MgNbRu2 (P4/mmm) was studied in r2SCAN, where its shear modulus equals 87.0 GPa, its Young's modulus equals 224 GPa, its Poisson ratio equals 0.29, its density equals 8.63 g/cm³, its hydrostatic bulk modulus equals 172 GPa and its universal anisotropy index equals 0.33.
Within r2SCAN, YNi4Ga (Cmmm) is found to have a shear modulus of 71.6 GPa, a Young's modulus of 186 GPa, a Poisson ratio of 0.30, a density of 7.90 g/cm³, a hydrostatic bulk modulus of 155 GPa and a universal anisotropy index of 0.21.
Within r2SCAN, MgPdPtAl (F-43m) is found to have a shear modulus of 40.0 GPa, a Young's modulus of 110 GPa, a Poisson ratio of 0.38, a density of 9.90 g/cm³, a hydrostatic bulk modulus of 153 GPa and a universal anisotropy index of 4.8.
Within r²SCAN+U, SrV4O10 (P-1) is found to have a shear modulus of 45.8 GPa, a Young's modulus of 119 GPa, a Poisson ratio of 0.30, a density of 3.89 g/cm³, a hydrostatic bulk modulus of 87.8 GPa and a universal anisotropy index of 0.97.
Within r2SCAN, BaPt5Ga2 (Immm) is found to have a shear modulus of 53.4 GPa, a Young's modulus of 142 GPa, a Poisson ratio of 0.33, a density of 14.1 g/cm³, a hydrostatic bulk modulus of 136 GPa and a universal anisotropy index of 0.37.
Within r2SCAN, USn3 (Pm-3m) is found to have a shear modulus of 30.2 GPa, a Young's modulus of 78.4 GPa, a Poisson ratio of 0.30, a density of 9.67 g/cm³, a hydrostatic bulk modulus of 64.8 GPa and a universal anisotropy index of 0.24. In the lab, USn3 (Pm-3m) shows a density of 10 g/cm³ (X-ray diffraction).
Within r2SCAN, NiCuAu6 (I4/mmm) is found to have a shear modulus of 23.8 GPa, a Young's modulus of 67.9 GPa, a Poisson ratio of 0.43, a density of 17 g/cm³, a hydrostatic bulk modulus of 158 GPa and a universal anisotropy index of 4.7.
VSb2 (I4/mcm) was studied in r2SCAN, where its shear modulus equals 35.4 GPa, its Young's modulus equals 91.3 GPa, its Poisson ratio equals 0.29, its density equals 7.62 g/cm³, its hydrostatic bulk modulus equals 70.0 GPa and its universal anisotropy index equals 1.8.
Ba3AlO4 (Pnma) was studied in r2SCAN, where its shear modulus equals 32.6 GPa, its Young's modulus equals 83.3 GPa, its Poisson ratio equals 0.28, its density equals 5.32 g/cm³, its hydrostatic bulk modulus equals 61.9 GPa and its universal anisotropy index equals 0.20.
Within r²SCAN+U, BaSr2CoF8 (P2/m) is found to have a shear modulus of 28.1 GPa, a Young's modulus of 74.6 GPa, a Poisson ratio of 0.33, a density of 4.63 g/cm³, a hydrostatic bulk modulus of 71.0 GPa and a universal anisotropy index of 0.24.
Within r2SCAN, Pr2OSe2 (P2_1/c) is found to have a shear modulus of 35.2 GPa, a Young's modulus of 91.6 GPa, a Poisson ratio of 0.30, a density of 6.29 g/cm³, a hydrostatic bulk modulus of 76.5 GPa and a universal anisotropy index of 0.28.
Within r2SCAN, Sr2AlSi3 (Imm2) is found to have a shear modulus of 39.6 GPa, a Young's modulus of 95.9 GPa, a Poisson ratio of 0.21, a density of 3.38 g/cm³, a hydrostatic bulk modulus of 51.7 GPa and a universal anisotropy index of 1.3.
CrTi2Te6 (P-3m1) was studied in r²SCAN+rVV10, where its shear modulus equals 19.7 GPa, its Young's modulus equals 49.8 GPa, its Poisson ratio equals 0.26, its density equals 6.28 g/cm³, its hydrostatic bulk modulus equals 33.4 GPa and its universal anisotropy index equals 1.1.
C10H15NO2S (P2_1) was studied in r²SCAN+rVV10, where its shear modulus equals 5.5 GPa, its Young's modulus equals 14.1 GPa, its Poisson ratio equals 0.29, its density equals 1.41 g/cm³, its hydrostatic bulk modulus equals 11.1 GPa and its universal anisotropy index equals 1.4.
Within r2SCAN, La5InGa4 (P4/mmm) is found to have a shear modulus of 27.2 GPa, a Young's modulus of 70.0 GPa, a Poisson ratio of 0.29, a density of 6.54 g/cm³, a hydrostatic bulk modulus of 55.3 GPa and a universal anisotropy index of 1.6.
Within r²SCAN+U, Mg2Cr3O8 (P6_3mc) is found to have a shear modulus of 71.9 GPa, a Young's modulus of 187 GPa, a Poisson ratio of 0.30, a density of 4.09 g/cm³, a hydrostatic bulk modulus of 149 GPa and a universal anisotropy index of 0.62.
Within r2SCAN, La4PtSn3 (Pmm2) is found to have a shear modulus of 24.8 GPa, a Young's modulus of 65.6 GPa, a Poisson ratio of 0.32, a density of 7.49 g/cm³, a hydrostatic bulk modulus of 61.0 GPa and a universal anisotropy index of 0.85.
CsVP2S7 (C2) was studied in r2SCAN, where its shear modulus equals 10.1 GPa, its Young's modulus equals 25.2 GPa, its Poisson ratio equals 0.25, its density equals 2.72 g/cm³, its hydrostatic bulk modulus equals 13.0 GPa and its universal anisotropy index equals 5.3.
Within r2SCAN, As (Pm-3m) is found to have a shear modulus of 51.3 GPa, a Young's modulus of 128 GPa, a Poisson ratio of 0.25, a density of 6.28 g/cm³, a hydrostatic bulk modulus of 86.4 GPa and a universal anisotropy index of 1.1. In experiments on As (A7, R-3m), the density is 5.72 g/cm³ (298 K). In experiments on As (R-3m), the Young's modulus is 39.8 GPa and the bulk modulus is 59 GPa.
Within r2SCAN, Sc2CBi (R-3m) is found to have a shear modulus of 50.3 GPa, a Young's modulus of 129 GPa, a Poisson ratio of 0.28, a density of 6.84 g/cm³, a hydrostatic bulk modulus of 95.6 GPa and a universal anisotropy index of 0.61.
Within r2SCAN, IrPTe (P2_13) is found to have a shear modulus of 114 GPa, a Young's modulus of 278 GPa, a Poisson ratio of 0.22, a density of 10.5 g/cm³, a hydrostatic bulk modulus of 168 GPa and a universal anisotropy index of 0.23.
Within r²SCAN+rVV10, Ba4S3 (R-3m) is found to have a shear modulus of 10.6 GPa, a Young's modulus of 28.5 GPa, a Poisson ratio of 0.34, a density of 4.05 g/cm³, a hydrostatic bulk modulus of 30.3 GPa and a universal anisotropy index of 1.3.
Ba4MgIn2 (R-3m) was studied in r2SCAN, where its shear modulus equals 9.8 GPa, its Young's modulus equals 24.8 GPa, its Poisson ratio equals 0.26, its density equals 4.31 g/cm³, its hydrostatic bulk modulus equals 17.5 GPa and its universal anisotropy index equals 0.72.
YbCuSi (P63/mmc) was studied in r2SCAN, where its shear modulus equals 47.4 GPa, its Young's modulus equals 119 GPa, its Poisson ratio equals 0.25, its density equals 7.88 g/cm³, its hydrostatic bulk modulus equals 73.2 GPa and its universal anisotropy index equals 0.97.
ZrTiTe4 (P2/m) was studied in r²SCAN+rVV10, where its shear modulus equals 20.0 GPa, its Young's modulus equals 48.8 GPa, its Poisson ratio equals 0.22, its density equals 6.18 g/cm³, its hydrostatic bulk modulus equals 26.6 GPa and its universal anisotropy index equals 1.1.
Ti3GaN (Cmcm) was studied in r2SCAN, where its shear modulus equals 114 GPa, its Young's modulus equals 278 GPa, its Poisson ratio equals 0.22, its density equals 5.58 g/cm³, its hydrostatic bulk modulus equals 166 GPa and its universal anisotropy index equals 0.23.
beta-OsP4 (P-1) was studied in r2SCAN, where its shear modulus equals 126 GPa, its Young's modulus equals 304 GPa, its Poisson ratio equals 0.21, its density equals 6.66 g/cm³, its hydrostatic bulk modulus equals 173 GPa and its universal anisotropy index equals 0.47. Experimentally, OsP4 (P-1) has a density of 6.73 g/cm³ (h (triclinic), 298 K, X-ray density).
Sc3Au2Al4 (C2/m) was studied in r2SCAN, where its shear modulus equals 55.6 GPa, its Young's modulus equals 139 GPa, its Poisson ratio equals 0.25, its density equals 6.37 g/cm³, its hydrostatic bulk modulus equals 83.8 GPa and its universal anisotropy index equals 0.92.
Within r²SCAN+U, Ni(VO)2(PO4)2·4H2O (I4/m) is found to have a shear modulus of 34.7 GPa, a Young's modulus of 90.9 GPa, a Poisson ratio of 0.31, a density of 2.92 g/cm³, a hydrostatic bulk modulus of 79.2 GPa and a universal anisotropy index of 0.97.
Cs3SnPSe7 (P-1) was studied in r²SCAN+rVV10, where its shear modulus equals 7.3 GPa, its Young's modulus equals 18.7 GPa, its Poisson ratio equals 0.28, its density equals 4.36 g/cm³, its hydrostatic bulk modulus equals 13.9 GPa and its universal anisotropy index equals 1.4. Experiment gives it a density of 4.297 g/cm³ (triclinic, single crystal, X-ray density).
Within r2SCAN, VNi2Ir (I-4m2) is found to have a shear modulus of 120 GPa, a Young's modulus of 314 GPa, a Poisson ratio of 0.31, a density of 12.5 g/cm³, a hydrostatic bulk modulus of 272 GPa and a universal anisotropy index of 0.81.
Within r2SCAN, ScHfIr2 (I4/mmm) is found to have a shear modulus of 79.5 GPa, a Young's modulus of 211 GPa, a Poisson ratio of 0.33, a density of 14.9 g/cm³, a hydrostatic bulk modulus of 202 GPa and a universal anisotropy index of 0.17.